Calculated properties

Task: estimate the r2SCAN+rVV10 result for TlTi2Te4 [C2/m, No. 12].
Answer: computed band gap with spin-orbit coupling 0.00 eV

Q: What does r²SCAN give for EuPdAt4O12 [C2, No. 5]?
A: The computed band gap with spin-orbit coupling is 0.00 eV.

Task: estimate the r²SCAN result for Mg2PdSn [P63/mmc, No. 194].
Answer: computed band gap with spin-orbit coupling 0.00 eV

Q: What does r2SCAN+rVV10 give for Ta2WSe6 [C2/m, No. 12]?
A: The computed band gap with spin-orbit coupling is 0.00 eV.

Q: What does r²SCAN give for quicksilver [Cmmm, No. 65]?
A: The computed band gap with spin-orbit coupling is 0.00 eV.
Experiment gives Hg (solid, R-3m) a band gap of 0 eV (a metal, no gap).

Q: What does HSE give for Pd3Te8 [R-3, No. 148]?
A: The computed band gap with spin-orbit coupling is 0.00 eV.

Q: What does r²SCAN give for SnTa3Se6 [P63/mcm, No. 193]?
A: The computed band gap with spin-orbit coupling is 0.00 eV.

Q: What does r²SCAN give for TiPt8 [I4/mmm, No. 139]?
A: The computed band gap with spin-orbit coupling is 0.00 eV.

Task: estimate the HSE result for MgAu5Bi [P4/mmm, No. 123].
Answer: computed band gap with spin-orbit coupling 0.00 eV

Q: What does r2SCAN+rVV10 give for Ba4PAt3 [Cmmm, No. 65]?
A: The computed band gap with spin-orbit coupling is 0.00 eV.

Task: estimate the r2SCAN+rVV10 result for Ba2MnUTe6 [I4/m, No. 87].
Answer: computed band gap with spin-orbit coupling 0.00 eV

Task: estimate the r²SCAN result for Ba8Au2Zn [P1, No. 1].
Answer: computed band gap with spin-orbit coupling 0.00 eV

Task: estimate the r²SCAN result for Hf2Cd [I4/mmm, No. 139].
Answer: computed band gap with spin-orbit coupling 0.00 eV

Task: estimate the r²SCAN result for Ba3Sn11 [Immm].
Answer: computed band gap with spin-orbit coupling 0.00 eV

Q: What does r²SCAN give for Ag6Ga8Sn [R-3, No. 148]?
A: The computed band gap with spin-orbit coupling is 0.00 eV.

Task: estimate the r²SCAN result for Cu8Au4Ga [Pmm2, No. 25].
Answer: computed band gap with spin-orbit coupling 0.00 eV